DFT results

With DFT-PBEsol, we obtain for the bcc Mo Σ13 (510)[001] symmetric tilt grain boundary containing Ag (area per solute atom of 0.76 nm²) (remark: the same calculation in r2SCAN missed its lab check) a ΔE_seg for the most stable segregation site, bulk Mo substitutional reference (negative = attractive) of -1.11 eV.